Computed values

Calculations on tetragonal (P42/nmc) ZrO2 with Ge on 3.12% of the cation sites and uncompensated vacancies on 1.56% of the O sites (stress-free, one quasi-random Zr31GeO63 cell) with r2SCAN+rVV10 (remark: this method missed its lab check) yield a mean static k value at fixed strain of 44.6, a smallest principal static relative permittivity, strain-clamped of 19.5, an intermediate principal value of the clamped static dielectric tensor of 56.4 and an ε_max^S (static, largest principal value) of 57.9.

With HSE06, we obtain for polar o-phase HfO2 with Zr replacing 50% of the cations plane by plane, in adjacent cation planes normal to its b axis (relaxed lattice, Hf16Zr16O64 simulation cell) a mean static k value at fixed strain of 22.7, a static k value along the long a-axis at fixed strain of 19.7, a static dielectric tensor component ε_22 at constant strain of 24.6 and a static k value along the polar c axis at fixed strain of 23.8.

Calculations on monoclinic (P21/c) ZrO2 with Ge on 12.5% of the cation sites, with the dopants filling adjacent cation planes in turn, normal to the polar phase's b axis (stress-free, Zr28Ge4O64 cell) with HSE06 yield a mean static k value at fixed strain of 18.6, a smallest principal static relative permittivity, strain-clamped of 16.2, an intermediate principal value of the clamped static dielectric tensor of 19.0 and an ε_max^S (static, largest principal value) of 20.6.

With r2SCAN+rVV10 with PBEsol's Born charges and ε∞, we obtain for perovskite BaTiO3 with 6 Sn for Ti in 8 formula units (one quasi-random cell, stress-free, space group P4mm, pseudocubic axes a ≤ b ≤ c, single domain at 0 K and fixed strain) (remark: this method missed its lab check) a mean static relative permittivity of 23.1, a zero-frequency relative permittivity along a of 25.1, a static permittivity ε_b of 25.1 and a static dielectric constant along c of 19.1.

Calculations on perovskite SrTiO3 with 1 Mg and 2 Nb both substituting for Ti per 4 formula units (minimum-energy configuration among those sampled, fully optimized, P1 symmetry, a ≤ b ≤ c in pseudocubic notation, monodomain, clamped-cell response at 0 K) with LDA (remark: the same calculation in r2SCAN+rVV10 missed its lab check; functionals disagree on how polar it is; the cell is polar, so this may be a frozen ferroelectric's response; omits the quantum motion that keeps real SrTiO3 non-polar) yield a mean static relative permittivity of 263, a zero-frequency relative permittivity along a of 226, a static permittivity ε_b of 218 and a static dielectric constant along c of 344.

Calculations on P42/nmc tetragonal Hf0.5Zr0.5O2 containing 6.25% germanium on the metal sites (on a (111) polar-phase template at +3% epitaxial strain, in its own energetically favored orientation, one Hf15Zr15Ge2O64 quasirandom configuration) with LDA (remark: the same calculation in r2SCAN+rVV10 missed its lab check; the tetragonal cell is distorted, and is tetragonal only on average) yield a mean static k value at fixed strain of 31.7, a clamped static out-of-plane κ for a fourfold axis about 55° to the film normal of 26.8, a smallest principal static relative permittivity, strain-clamped of 21.0, an intermediate principal value of the clamped static dielectric tensor of 29.7 and an ε_max^S (static, largest principal value) of 44.4.

With HSE06, we obtain for tetragonal HfO2 (P42/nmc) whose cation sites are 12.5% Gd and 6.25% Si and whose O sites are 3.12% vacant for charge compensation (zero external stress, random alloy modelled by one Hf26Gd4Si2O62 SQS) (remark: the same calculation in r2SCAN+rVV10 missed its lab check; the tetragonal cell is distorted, and is tetragonal only on average) a mean static k value at fixed strain of 24.4, a smallest principal static relative permittivity, strain-clamped of 20.9, an intermediate principal value of the clamped static dielectric tensor of 25.5 and an ε_max^S (static, largest principal value) of 26.8.

Calculations on the polar Pca2₁ phase of ZrO2 with 6.25 cat.% Si ((001)-oriented film at -2% biaxial strain, single Zr30Si2O64 special quasirandom structure) with PBEsol (remark: not checked against measurements) yield a mean static k value at fixed strain of 30.1, a static dielectric constant normal to the film at fixed strain of 39.5, an average high-frequency dielectric constant ε_∞ of 5.42, a static k value along the long a-axis at fixed strain of 20.6, a static dielectric tensor component ε_22 at constant strain of 30.2 and a static k value along the polar c axis at fixed strain of 39.5.

Calculations on Cr-substituted polar orthorhombic HfO2 with Cr on 18.8% of cation sites and 4.69% of the O sites vacant to compensate it (zero external stress, random alloy modelled by one Hf26Cr6O61 SQS) with r²SCAN yield a mean static k value at fixed strain of 22.3, a static k value along the long a-axis at fixed strain of 19.9, a static dielectric tensor component ε_22 at constant strain of 22.7 and a static k value along the polar c axis at fixed strain of 24.5.

Calculations on an anatase TiO2 supercell of 16 formula units with 2 Ti replaced by Y and 1 O vacancy (lowest arrangement found, stress-free, space group Pm, the ideal anatase cell's axes a ≤ b, single domain at 0 K and fixed strain) with LDA (remark: the same calculation in r2SCAN+rVV10 missed its lab check; the anatase cell is probably only metastable; a very soft mode makes the permittivity uncertain along one axis; functionals disagree on whether it's polar; the cell is polar, so this may be a frozen ferroelectric's response) yield a mean static relative permittivity of 66.0, a zero-frequency relative permittivity along a of 131, a static permittivity ε_b of 43.5 and a static dielectric constant along c of 23.3.

With r²SCAN, we obtain for tetragonal (P42/nmc) ZrO2:La with La at a cation-site fraction of 6.25% and compensating V_O at an O-site fraction of 1.56% (on a (111) polar-phase template at -1% epitaxial strain, in its own energetically favored orientation, one Zr30La2O63 quasirandom configuration) (remark: the same calculation in r2SCAN+rVV10 missed its lab check; the tetragonal cell is distorted, and is tetragonal only on average; functionals disagree widely) a mean static k value at fixed strain of 54.5, a clamped static out-of-plane κ for a fourfold axis about 55° to the film normal of 65.4, a smallest principal static relative permittivity, strain-clamped of 21.4, an intermediate principal value of the clamped static dielectric tensor of 56.8 and an ε_max^S (static, largest principal value) of 85.2.

Calculations on the P21/c monoclinic phase of ZrO2 with Yb dopants at 18.8% of cation sites and charge-neutralizing O vacancies at 4.69% of sites (zero external stress, random alloy modelled by one Zr26Yb6O61 SQS) with r²SCAN (remark: the monoclinic phase is strongly distorted) yield a mean static k value at fixed strain of 19.9, a smallest principal static relative permittivity, strain-clamped of 17.7, an intermediate principal value of the clamped static dielectric tensor of 20.3 and an ε_max^S (static, largest principal value) of 21.6.

With r2SCAN+rVV10, we obtain for polar orthorhombic (Pca21) ZrO2 with Ce on 12.5% of the cation sites, with the dopants filling adjacent cation planes in turn, normal to the polar phase's c axis (stress-free, Zr28Ce4O64 cell) a mean static k value at fixed strain of 28.7, a static k value along the long a-axis at fixed strain of 23.6, a static dielectric tensor component ε_22 at constant strain of 29.0 and a static k value along the polar c axis at fixed strain of 33.4.

Calculations on polar orthorhombic (Pca21) ZrO2 with Dy on 12.5% of the cation sites and compensating vacancies on 3.12% of the O sites (stress-free, one quasi-random Zr28Dy4O62 cell) with r2SCAN+rVV10 (remark: a more distorted form of the stress-free polar phase is lower) yield a mean static k value at fixed strain of 25.9, a static k value along the long a-axis at fixed strain of 20.7, a static dielectric tensor component ε_22 at constant strain of 25.5 and a static k value along the polar c axis at fixed strain of 31.5.

Calculations on the P21/c monoclinic phase of ZrO2 with Sc dopants at 18.8% of cation sites and charge-neutralizing O vacancies at 4.69% of sites (zero external stress, random alloy modelled by one Zr26Sc6O61 SQS) with PBEsol yield a mean static k value at fixed strain of 19.4, a smallest principal static relative permittivity, strain-clamped of 16.8, an intermediate principal value of the clamped static dielectric tensor of 19.9 and an ε_max^S (static, largest principal value) of 21.6.

Calculations on polar orthorhombic (Pca21) HfO2 with Dy on 6.25% of the cation sites and compensating vacancies on 1.56% of the O sites (stress-free, one quasi-random Hf30Dy2O63 cell) with HSE06 yield a mean static k value at fixed strain of 21.0, a static k value along the long a-axis at fixed strain of 18.5, a static dielectric tensor component ε_22 at constant strain of 22.2 and a static k value along the polar c axis at fixed strain of 22.3.

Calculations on the polar Pca2₁ phase of ZrO2 with 6.25 cat.% Ge ((001)-oriented film at +1% biaxial strain, single Zr30Ge2O64 special quasirandom structure) with PBEsol (remark: not checked against measurements) yield a mean static k value at fixed strain of 29.2, a static dielectric constant normal to the film at fixed strain of 32.2, an average high-frequency dielectric constant ε_∞ of 5.45, a static k value along the long a-axis at fixed strain of 22.0, a static dielectric tensor component ε_22 at constant strain of 33.4 and a static k value along the polar c axis at fixed strain of 32.2.

Calculations on polar orthorhombic (Pca21) ZrO2 with Gd on 12.5% of the cation sites, Si on 6.25% of the cation sites and compensating vacancies on 3.12% of the O sites (stress-free, one quasi-random Zr26Gd4Si2O62 cell) with LDA (remark: the polar phase is strongly distorted) yield a mean static k value at fixed strain of 29.4, a static k value along the long a-axis at fixed strain of 22.1, a static dielectric tensor component ε_22 at constant strain of 27.7 and a static k value along the polar c axis at fixed strain of 38.5.

Calculations on polar orthorhombic (Pca21) HfO2 with uncompensated vacancies on 1.56% of the O sites ((111) film at -2% biaxial strain, Hf32O63 cell) with r²SCAN (remark: not checked against measurements) yield a mean static k value at fixed strain of 20.5, a static dielectric constant normal to the film at fixed strain of 22.1, an average high-frequency dielectric constant ε_∞ of 4.88, a static k value along the long a-axis at fixed strain of 18.3, a static dielectric tensor component ε_22 at constant strain of 22.1 and a static k value along the polar c axis at fixed strain of 21.2.

Calculations on tetragonal (P42/nmc) ZrO2:Co with Co at a cation-site fraction of 6.25% and compensating V_O at an O-site fraction of 3.12% (zero external stress, random alloy modelled by one Zr30Co2O62 SQS) with HSE06 (remark: the same calculation in r2SCAN+rVV10 missed its lab check) yield a mean static k value at fixed strain of 41.7, a smallest principal static relative permittivity, strain-clamped of 20.4, an intermediate principal value of the clamped static dielectric tensor of 45.1 and an ε_max^S (static, largest principal value) of 59.5.

With HSE06, we obtain for monoclinic Hf0.5Zr0.5O2, space group P21/c, with Ga on 9.38% and V on 9.38% of cation sites (zero external stress, random alloy modelled by one Hf13Zr13Ga3V3O64 SQS) a mean static k value at fixed strain of 21.0, a smallest principal static relative permittivity, strain-clamped of 16.2, an intermediate principal value of the clamped static dielectric tensor of 21.9 and an ε_max^S (static, largest principal value) of 24.7.

Calculations on a rutile TiO2/SnO2 (110) superlattice (2 then 1 cation planes per repeat, cell relaxed to zero stress and then held fixed, P2/m symmetry, axes referred to ideal rutile with a ≤ b, one domain, 0 K) with r2SCAN+rVV10 with PBEsol's Born charges and ε∞ (remark: this method missed its lab check; the rutile cell can't hold a distortion that may lower it; undoped rutile TiO2 comes out much too soft) yield a mean static relative permittivity of 145, an out-of-plane static dielectric constant of 32.9, a zero-frequency relative permittivity along a of 30.0, a static permittivity ε_b of 27.8 and a static dielectric constant along c of 376.

Calculations on perovskite CaTiO3 with 5 Zr for Ti in 8 formula units (one quasi-random cell, stress-free, space group P1, pseudocubic axes a ≤ b ≤ c, single domain at 0 K and fixed strain) with LDA (remark: the same calculation in r2SCAN+rVV10 missed its lab check; the cell is polar, so this may be a frozen ferroelectric's response; r2SCAN+rVV10 overestimates undoped CaTiO3's permittivity) yield a mean static relative permittivity of 43.5, a zero-frequency relative permittivity along a of 53.1, a static permittivity ε_b of 41.9 and a static dielectric constant along c of 35.4.

Calculations on (Al, P)-codoped t-HfO2 (P42/nmc) with dopants on 6.25% and 6.25% of cation sites, respectively (zero external stress, random alloy modelled by one Hf28Al2P2O64 SQS) with r2SCAN+rVV10 (remark: this method missed its lab check; the tetragonal cell is distorted, and is tetragonal only on average) yield a mean static k value at fixed strain of 26.4, a smallest principal static relative permittivity, strain-clamped of 18.8, an intermediate principal value of the clamped static dielectric tensor of 28.3 and an ε_max^S (static, largest principal value) of 32.0.

Calculations on Hf0.5Zr0.5O2:Ti (12.5 cat%) in the monoclinic P21/c phase (on a (111) polar-phase template at 0% epitaxial strain, in its own energetically favored orientation, one Hf14Zr14Ti4O64 quasirandom configuration) with r²SCAN (remark: not checked against measurements; the monoclinic phase is strongly distorted) yield a mean static k value at fixed strain of 29.8, a strain-clamped static permittivity along the film normal, long axis at ~55° and twofold axis at ~55° to the normal, normal within its acute angle of 26.0, an average high-frequency dielectric constant ε_∞ of 4.89, a smallest principal static relative permittivity, strain-clamped of 18.0, an intermediate principal value of the clamped static dielectric tensor of 30.2 and an ε_max^S (static, largest principal value) of 41.1.

Calculations on monoclinic (P21/c) ZrO2 with Ga on 6.25% of the cation sites and V on 6.25% of the cation sites (stress-free, one quasi-random Zr28Ga2V2O64 cell) with HSE06 yield a mean static k value at fixed strain of 21.4, a smallest principal static relative permittivity, strain-clamped of 16.5, an intermediate principal value of the clamped static dielectric tensor of 23.1 and an ε_max^S (static, largest principal value) of 24.7.

Calculations on tetragonal (P42/nmc) Hf0.5Zr0.5O2:Gd,F with Gd at a cation-site fraction of 6.25% and F at an anion-site fraction of 3.12% (zero external stress, random alloy modelled by one Hf15Zr15Gd2O62F2 SQS) with HSE06 (remark: the same calculation in r2SCAN+rVV10 missed its lab check; the tetragonal cell is distorted, and is tetragonal only on average) yield a mean static k value at fixed strain of 34.9, a smallest principal static relative permittivity, strain-clamped of 20.1, an intermediate principal value of the clamped static dielectric tensor of 34.4 and an ε_max^S (static, largest principal value) of 50.1.

With HSE06, we obtain for monoclinic (P21/c) HfO2 with Y on 3.12% of the cation sites and Nb on 3.12% of the cation sites (stress-free, one quasi-random Hf30YNbO64 cell) a mean static k value at fixed strain of 17.4, a smallest principal static relative permittivity, strain-clamped of 14.5, an intermediate principal value of the clamped static dielectric tensor of 18.0 and an ε_max^S (static, largest principal value) of 19.8.

Calculations on tetragonal (P42/nmc) Hf0.5Zr0.5O2:Ga with Ga at a cation-site fraction of 12.5% and compensating V_O at an O-site fraction of 3.12% (on a (001) polar-phase template at +2% epitaxial strain, in its own energetically favored orientation, one Hf14Zr14Ga4O62 quasirandom configuration) with r2SCAN+rVV10 (remark: this method missed its lab check; the tetragonal cell is distorted, and is tetragonal only on average) yield a mean static k value at fixed strain of 27.0, a clamped out-of-plane static dielectric constant with the c axis lying in the film plane of 28.7, a smallest principal static relative permittivity, strain-clamped of 19.1, an intermediate principal value of the clamped static dielectric tensor of 27.9 and an ε_max^S (static, largest principal value) of 33.9.

Calculations on (Al, F) co-doped rutile TiO2 with 1 Al replacing Ti and 1 F replacing O in 8 formula units (lowest-energy configuration found, (110) film epitaxially strained to SnO2, space group P1, ideal rutile axes with a ≤ b, single domain at 0 K and constant strain) with r2SCAN+rVV10 with PBEsol's Born charges and ε∞ (remark: this method missed its lab check; the cell is polar, so this may be a frozen ferroelectric's response; undoped rutile TiO2 comes out much too soft) yield a mean static relative permittivity of 53.7, a static out-of-plane permittivity of 40.3, a zero-frequency relative permittivity along a of 65.7, a static permittivity ε_b of 55.8 and a static dielectric constant along c of 39.6.

Calculations on the P21/c monoclinic phase of ZrO2 with Sm dopants at 18.8% of cation sites and charge-neutralizing O vacancies at 4.69% of sites (zero external stress, random alloy modelled by one Zr26Sm6O61 SQS) with LDA yield a mean static k value at fixed strain of 19.0, a smallest principal static relative permittivity, strain-clamped of 16.8, an intermediate principal value of the clamped static dielectric tensor of 19.5 and an ε_max^S (static, largest principal value) of 20.7.

Calculations on tetragonal (P42/nmc) ZrO2 with La on 12.5% of the cation sites and compensating vacancies on 3.12% of the O sites, with the dopants filling adjacent cation planes in turn, normal to the polar phase's a axis (relaxed lattice, Zr28La4O62 simulation cell) with HSE06 (remark: the same calculation in r2SCAN+rVV10 missed its lab check; the tetragonal cell is distorted, and is tetragonal only on average; the cell is held, and may deform if free; functionals disagree widely) yield a mean static k value at fixed strain of 47.1, a smallest principal static relative permittivity, strain-clamped of 29.7, an intermediate principal value of the clamped static dielectric tensor of 35.4 and an ε_max^S (static, largest principal value) of 76.2.